r²SCAN+rVV10 gives Ge$_2$Te$_2$S (space group Cmc2$_1$, no. 36) a 4s orbital population per Ge atom (occupied states) of 1.8, a germanium 4s band centre (filled states only, Fermi level at zero) of -7.40 eV, a 4p orbital population per Ge atom (occupied states) of 2.2, a 5s orbital population per Te atom (occupied states) of 1.8, a tellurium 5s band centre (filled states only, Fermi level at zero) of -11.24 eV and a 5p orbital population per Te atom (occupied states) of 4.0.

r²SCAN+rVV10 predicts that C$_8$H$_8$HoNO$_9$ (space group P$\bar{1}$, no. 2) has a 2p orbital population per N atom (occupied states) of 3.4, a DOS-weighted average of E − E$_{VBM}$ over occupied N 2p states of -6.91 eV, a 1s orbital population per H atom (occupied states) of 0.5, a DOS-weighted average of E − E$_{VBM}$ over occupied H 1s states of -6.89 eV, a 5d orbital population per Ho atom (occupied states) of 1.2 and a DOS-weighted average of E − E$_{VBM}$ over occupied Ho 5d states of -4.48 eV.

DFT-r2SCAN gives YIr2Al2 (space group P4/nmm) a 4d orbital population per Y atom (occupied states) of 1.8, an yttrium 4d band centre (filled states only, Fermi level at zero) of -2.95 eV, a 5d orbital population per Ir atom (occupied states) of 8.2, an iridium 5d band centre (filled states only, Fermi level at zero) of -2.89 eV, a 3p orbital population per Al atom (occupied states) of 2.1 and an aluminum 3p band centre (filled states only, Fermi level at zero) of -3.61 eV.

DFT-r2SCAN predicts that La$_2$Pt$_2$Sb (space group P4/mbm, no. 127) has a 5d orbital population per La atom (occupied states) of 2.1, a lanthanum 5d band centre (filled states only, Fermi level at zero) of -2.96 eV, a 4f orbital population per La atom (occupied states) of 0.2, a lanthanum 4f band centre (filled states only, Fermi level at zero) of -2.15 eV, a 5d orbital population per Pt atom (occupied states) of 9.0 and a platinum 5d band centre (filled states only, Fermi level at zero) of -3.27 eV.

DFT-r2SCAN predicts that Ca$_2$FePt$_3$Ge$_4$ (space group P$\bar{4}$m2, no. 115) has a 4p orbital population per Ge atom (occupied states) of 3.1 and a germanium 4p band centre (filled states only, Fermi level at zero) of -3.65 eV.

DFT-r2SCAN predicts that NaBi6O4(AsO4)4 (space group P-1) has a 4p orbital population per As atom (occupied states) of 1.2, an arsenic 4p band centre (filled states only, Fermi level at zero) of -4.66 eV, a 2p orbital population per O atom (occupied states) of 5.0 and an oxygen 2p band centre (filled states only, Fermi level at zero) of -2.41 eV.

DFT-r2SCAN gives Rh$_3$As$_2$ (space group P$\bar{4}$m2, no. 115) a 4d orbital population per Rh atom (occupied states) of 8.3, a rhodium 4d band centre (filled states only, Fermi level at zero) of -2.41 eV, a 4s orbital population per As atom (occupied states) of 1.5, an arsenic 4s band centre (filled states only, Fermi level at zero) of -12.10 eV, a 4p orbital population per As atom (occupied states) of 3.3 and an arsenic 4p band centre (filled states only, Fermi level at zero) of -4.61 eV.

DFT-r2SCAN gives CsRbGa$_2$As$_2$O$_7$ (space group Imm2, no. 44) a 5p orbital population per Cs atom (occupied states) of 5.9, a DOS-weighted average of E − E$_{VBM}$ over occupied Cs 5p states of -7.02 eV, a 4p orbital population per Rb atom (occupied states) of 6.0, a DOS-weighted average of E − E$_{VBM}$ over occupied Rb 4p states of -9.73 eV, a 4s orbital population per Ga atom (occupied states) of 0.5 and a DOS-weighted average of E − E$_{VBM}$ over occupied Ga 4s states of -6.19 eV.

DFT-r2SCAN gives ScPdPtAu (space group I$\bar{4}$m2, no. 119) a 5d orbital population per Au atom (occupied states) of 9.6 and a gold 5d band centre (filled states only, Fermi level at zero) of -4.77 eV.

DFT-r2SCAN predicts that La$_2$Ni (space group Cmcm, no. 63) has a 5d orbital population per La atom (occupied states) of 2.3, a lanthanum 5d band centre (filled states only, Fermi level at zero) of -1.43 eV, a 4f orbital population per La atom (occupied states) of 0.2, a lanthanum 4f band centre (filled states only, Fermi level at zero) of -1.30 eV, a 3d orbital population per Ni atom (occupied states) of 8.8 and a nickel 3d band centre (filled states only, Fermi level at zero) of -2.00 eV.

r²SCAN+rVV10 gives C$_{19}$H$_{16}$ClNO (space group P$\bar{1}$, no. 2) a 2p orbital population per C atom (occupied states) of 2.8, a DOS-weighted average of E − E$_{VBM}$ over occupied C 2p states of -5.18 eV, a 1s orbital population per H atom (occupied states) of 0.7, a DOS-weighted average of E − E$_{VBM}$ over occupied H 1s states of -5.98 eV, a 2p orbital population per O atom (occupied states) of 4.3 and a DOS-weighted average of E − E$_{VBM}$ over occupied O 2p states of -5.20 eV.

DFT-r2SCAN predicts that Gd$_4$Al$_4$O$_{11}$ (space group P1, no. 1) has a 2p orbital population per O atom (occupied states) of 5.0 and a DOS-weighted average of E − E$_{VBM}$ over occupied O 2p states of -5.72 eV.

DFT-r2SCAN gives Ba$_3$LaInW$_2$O$_{12}$ (space group R3m, no. 160) a 5s orbital population per In atom (occupied states) of 0.5, a DOS-weighted average of E − E$_{VBM}$ over occupied In 5s states of -5.56 eV, a 5p orbital population per In atom (occupied states) of 0.7, a DOS-weighted average of E − E$_{VBM}$ over occupied In 5p states of -3.53 eV, a 5d orbital population per W atom (occupied states) of 3.1 and a DOS-weighted average of E − E$_{VBM}$ over occupied W 5d states of -4.00 eV.

r²SCAN+rVV10 gives ordered Rb$_{0.5}$K$_{0.25}$Na$_{0.25}$Br (space group P2/m, no. 10) a 4p orbital population per Rb atom (occupied states) of 6.0, a DOS-weighted average of E − E$_{VBM}$ over occupied Rb 4p states of -8.83 eV, a 3p orbital population per K atom (occupied states) of 6.0, a DOS-weighted average of E − E$_{VBM}$ over occupied K 3p states of -11.29 eV, a 4p orbital population per Br atom (occupied states) of 5.8 and a DOS-weighted average of E − E$_{VBM}$ over occupied Br 4p states of -0.52 eV.

r²SCAN+U+rVV10 gives Fe2PdCl6 (space group C2/c) a 3d orbital population per Fe atom (occupied states) of 6.2, a DOS-weighted average of E − E$_{VBM}$ over occupied Fe 3d states of -3.85 eV, a 4d orbital population per Pd atom (occupied states) of 8.8, a DOS-weighted average of E − E$_{VBM}$ over occupied Pd 4d states of -1.67 eV, a 3p orbital population per Cl atom (occupied states) of 5.5 and a DOS-weighted average of E − E$_{VBM}$ over occupied Cl 3p states of -3.03 eV.

DFT-r2SCAN predicts that Ni2IrSi (space group P4/mmm) has a 3d orbital population per Ni atom (occupied states) of 8.8, a nickel 3d band centre (filled states only, Fermi level at zero) of -2.13 eV, a 5d orbital population per Ir atom (occupied states) of 8.1, an iridium 5d band centre (filled states only, Fermi level at zero) of -3.55 eV, a 3p orbital population per Si atom (occupied states) of 2.9 and a silicon 3p band centre (filled states only, Fermi level at zero) of -5.26 eV.

DFT-r2SCAN predicts that Ti$_5$IrPt$_4$ (space group P4/mmm, no. 123) has a 3d orbital population per Ti atom (occupied states) of 2.8, a titanium 3d band centre (filled states only, Fermi level at zero) of -2.24 eV, a 5d orbital population per Ir atom (occupied states) of 7.9, an iridium 5d band centre (filled states only, Fermi level at zero) of -3.46 eV, a 5d orbital population per Pt atom (occupied states) of 8.9 and a platinum 5d band centre (filled states only, Fermi level at zero) of -4.18 eV.

DFT-r2SCAN predicts that Mg2TaNi3Bi3 (space group Cc) has a 5d orbital population per Ta atom (occupied states) of 4.0, a DOS-weighted average of E − E$_{VBM}$ over occupied Ta 5d states of -2.74 eV, a 3d orbital population per Ni atom (occupied states) of 9.0, a DOS-weighted average of E − E$_{VBM}$ over occupied Ni 3d states of -2.38 eV, a 6s orbital population per Bi atom (occupied states) of 1.7 and a DOS-weighted average of E − E$_{VBM}$ over occupied Bi 6s states of -11.91 eV.

r²SCAN+rVV10 predicts that Rb$_2$PtBr$_4$ (space group I4/mmm, no. 139) has a 4p orbital population per Rb atom (occupied states) of 6.0, a DOS-weighted average of E − E$_{VBM}$ over occupied Rb 4p states of -9.76 eV, a 5d orbital population per Pt atom (occupied states) of 8.8, a DOS-weighted average of E − E$_{VBM}$ over occupied Pt 5d states of -1.47 eV, a 4p orbital population per Br atom (occupied states) of 5.5 and a DOS-weighted average of E − E$_{VBM}$ over occupied Br 4p states of -2.22 eV.

r²SCAN+U gives NASICON-type Li$_3$Fe$_2$(PO$_4$)$_3$ a 3d orbital population per Fe atom (occupied states) of 5.6, a DOS-weighted average of E − E$_{VBM}$ over occupied Fe 3d states of -5.76 eV, a 3p orbital population per P atom (occupied states) of 1.0, a DOS-weighted average of E − E$_{VBM}$ over occupied P 3p states of -5.03 eV, a 2p orbital population per O atom (occupied states) of 5.1 and a DOS-weighted average of E − E$_{VBM}$ over occupied O 2p states of -2.83 eV.

r²SCAN+rVV10 predicts that K$_3$Ag$_3$HgBr$_8$ (space group R$\bar{3}$m, no. 166) has a 4p orbital population per Br atom (occupied states) of 5.6 and a DOS-weighted average of E − E$_{VBM}$ over occupied Br 4p states of -2.10 eV.

r²SCAN+U predicts that Li$_4$Cr$_3$Sn$_5$O$_{16}$ (space group Cm, no. 8) has a 2p orbital population per O atom (occupied states) of 5.1 and an oxygen 2p band centre (filled states only, Fermi level at zero) of -6.04 eV.

DFT-r2SCAN gives Nd$_2$OSeF$_2$ (space group P6$_3$/m, no. 176) a 2p orbital population per F atom (occupied states) of 5.5 and a DOS-weighted average of E − E$_{VBM}$ over occupied F 2p states of -5.28 eV.

r²SCAN+rVV10 gives Zn4MnTe5 (space group P3m1) a 3d orbital population per Zn atom (occupied states) of 10, a DOS-weighted average of E − E$_{VBM}$ over occupied Zn 3d states of -7.06 eV, a 3d orbital population per Mn atom (occupied states) of 5.4, a DOS-weighted average of E − E$_{VBM}$ over occupied Mn 3d states of -3.15 eV, a 5s orbital population per Te atom (occupied states) of 1.9 and a DOS-weighted average of E − E$_{VBM}$ over occupied Te 5s states of -11.27 eV.